crystal & case & theory & ⟨d(Si–Ge)⟩ (defect Si, 3 neighbors, 64-site cell, 1 k-point) [angstrom] \\
\hline
Ge & substitutional Si dopant next to a substitutional In dopant, exp. lattice, q = -1, C3v & DFT-HSE06 & 2.382 \\